ωB97M-V//r²SCAN+rVV10 run on β-ZrF4(100) surface, ligand transfer F* + SiCl(CH3)3 → Cl* + SiF(CH3)3, which hands Cl to a top Zr atom (originally bonded to 6 F), simulation cell with a 1.54 nm² cross-section parallel to the surface (remark: not checked against measurements) finished: energy of the most strongly bound state found (relative to the separated reactants) = -1.37 eV, reaction energy (from the most strongly bound state found to the separated products) = 1.26 eV
RPBE//r²SCAN+rVV10 run on α-AlF3(01-12) (CN = 5 site), ligand transfer F* + HI → I* + HF, which hands I to a top Al atom (originally bonded to 5 F), simulation cell with a 1.92 nm² cross-section parallel to the surface (remark: not checked against measurements) finished: energy of the most strongly bound state found (relative to the separated reactants) = -0.28 eV, reaction energy (from the most strongly bound state found to the separated products) = 1.05 eV